| Compound | Space group | System | Theory | Remark | Result | experiment |
|---|---|---|---|---|---|---|
| TiNbC2 | R-3m | (11-20) surface, 4.6 Å film | DFT-PBE | - | DOS near EF (about ±0.2 eV) 0.535 states/eV per atom | - |
| ordered NaTa0.5Nb0.5O3 | C2, monoclinic | - | DFT (LDA) | doubtful | conduction-band effective mass 2.22 m₀ | - |
| HfSiC2 | R3m, rhombohedral | - | PET-MAD-S 1.6 (machine-learned potential) | - | lowest Γ-point phonon frequency excluding acoustic modes (imaginary reported as negative) 145.3 cm-1 | - |
| orthorhombic Ta3N5 | - | (001) face, thickness t = 15.4 Å | DFT-PBEsol | - | E_vac − E_CBM 3.60 eV | - |
| B27 TiSi | - | (010) face, thickness t = 3.6 Å | DFT-PBEsol | - | average nearest-neighbor distance ⟨dNN⟩ 2.470 Å; film thickness (nucleus to nucleus) 2.096 Å; shortest nearest-neighbor distance 2.383 Å | - |
| β-Bi2Ti4O11 | - | Si-on-Bi substitution, substitution level 1/4 | DFT-PBE | - | energy of substitution -0.73 eV | - |
| Ga4In4As3PSb4 | P3m1 | - | PET-OMat-S+D3(BJ) (machine-learned potential) | - | heat of formation -0.13 eV/atom | - |
| potassium sodium aluminum arsenide K2NaAlAs2 | Ibam, orthorhombic | - | DFT-PBE | - | a-axis lattice constant 6.808 Å; lattice constant b 15.11 Å; cell parameter along the c axis 6.522 Å; ρ 2.753 g/cm³; average nearest-neighbor distance ⟨dNN⟩ 2.891 Å; average distance d_avg from As to the 2 nearest atoms 2.558 Å | density 2.85 g/cm³ (orthorhombic, X-ray density) |
| titanium nickel germanide TiNiGe2 | Pmn21, orthorhombic | - | DFT-PBEsol | - | DOS near EF (about ±0.2 eV) 0.414 states/eV per atom | - |
| ordered Sc0.5Al0.5N | P4/mmm, tetragonal | - | DFT-PBEsol | - | Voigt–Reuss–Hill shear modulus 177.7 GPa; Young's modulus E in the Hill approximation 422.8 GPa; Poisson's ratio νH in the Hill approximation 0.190; polycrystalline longitudinal sound velocity 10.55 km/s; transverse elastic wave velocity in the polycrystal 6.527 km/s; Debye characteristic temperature from elastic data 996.4 K | - |
| W2MoSi6 | C222 | Re substituting for Mo, 1 in 4 | AM05 | doubtful: it includes the strain energy of another functional's geometry | energy of substitution 1.25 eV | - |
| 3C-SiC | F-43m, cubic | B-on-C substitution, substitution level 1/16 | PW91 | doubtful | total spin moment ms of the cell 0.334 Bohr magnetons; largest single-site spin moment (m_max) 0.020 Bohr magnetons | - |
| titanium niobium nitride Ti2NbN3 | I4/mmm, tetragonal | Mo-on-Nb substitution, substitution level 1/5 | DFT-PBE | - | DOS near EF (about ±0.4 eV) 0.427 states/eV per atom | - |
| ordered ZrS1.5Se0.5 | - | sheet | DFT-HSE06 | - | ionization potential (IP) 6.53 eV | - |
| monoclinic HfO2 | P21/c | (001) surface, 10.3 Å film | DFT-HSE06 | - | calculated bandgap 5.32 eV | bulk HfO2 (monoclinic, P21/c): band gap 5.8 eV |
| Na2LiN3O6 | Imm2 | (010) surface, 5.1 Å film | PBE+D4 | - | E_vac − E_CBM 2.64 eV | - |
| As | Cmce, orthorhombic | sheet, 5-layer | r²SCAN+D3(BJ) | - | average nearest-neighbor distance ⟨dNN⟩ 2.470 Å; thickness between the outermost atoms 24.56 Å; average interlayer spacing 5.545 Å | - |
| zirconium tantalum tin selenide ZrTaSnSe6 | P3m1, trigonal | neutral Sn-on-Zr antisite defect, 36-atom host supercell, chemical potentials taken from the elemental phases | MACE-MPA-0 (machine-learned potential) | doubtful: it includes the strain energy of another functional's geometry | energy of formation 3.61 eV | - |
| ordered Ge1.5Si1.5N4 | R3, rhombohedral | C-on-N substitution (next to 1 Ge and 2 Si), 12.5% C substitution | DFT-PBEsol | - | calculated largest energy gap near the Fermi level 1.645 eV; calculated HOMO-LUMO gap 0.000 eV | - |
| omega-Zr | P6/mmm | (0001) surface, 8.3 Å film | DFT-PBE | doubtful: it includes the strain energy of another functional's geometry | surface formation energy 2.06 J m⁻² | Zr (α (hcp), P63/mmc): mean surface energy 1.9 J/m² |
| κ-Fe3AlC | - | - | DFT-r2SCAN | doubtful | volume 10.9 Å3/atom | - |
| ZnSiN2 | R3m, rhombohedral | Cu-on-Zn substitution, substitution level 1/7 | DFT-PBE | doubtful | total spin moment ms of the cell 1 Bohr magnetons; largest single-site spin moment (m_max) 0.330 Bohr magnetons | - |
| BiSb3Te6 | Cm, monoclinic | sheet, 2-layer | HSEsol | - | ionization potential (IP) 4.98 eV | - |
| Ta3SeS5 | - | sheet | DFT-PBE | doubtful | work function φ 5.75 eV | - |